Computed values

Compound & Space group & System & measured & Functional & Remark & Result \\
\hline
Ga₄AsTe₃ & #65 & - & - & GGA-PBEsol & - & volume 23 Å³ per atom \\
RhCo₂Ru₂Al₅ & #123 & - & - & LAK & doubtful & density of states within about 0.2 eV of the Fermi level 0.356 states/eV per atom \\
YFeB & #129 & - & - & GGA-PBEsol & - & lattice constant a 3.524 Å; lattice constant c 7.514 Å; density 5.535 g/cm³; mean distance to the nearest neighbour 2.278 Å; shortest distance from B to its first shell of neighbours 2.015 Å; longest distance from B to its first shell of neighbours 2.015 Å \\
CsMnBr₃ (cesium manganese bromide) & #194 & - & ordered moment 3.5 μB (CsNiCl3 type, for Mn, 4.5 K) & BEEF-vdW & not the ground state & largest spin moment on one atom 4.459 μB \\
Cr₂NiB₂ & #71 & - & - & GGA-PBEsol & - & calculated band gap 0.0 eV \\
IrMn₈ & #139 & - & - & GGA-PBEsol & not the ground state; doubtful & formation energy 0.0 eV per atom \\
CoHgF₂ & #166 & spins parallel & - & AM05 & - & largest spin moment on one atom 2.471 μB \\
LaHgGa & #194 & - & - & PET-OMAD-S (machine-learned potential) & - & formation energy -0.6 eV per atom \\